First-principles data

Bi2Ca3 (P-3m1, No. 164) by r2SCAN (remark: doubtful: it relaxed to a cell whose proportions differ from the given one's by over 8%) => heat of formation -1.0 eV/atom; vs measured: formation enthalpy -448 kJ/mol (La2O3 type (D5_2), 298 K)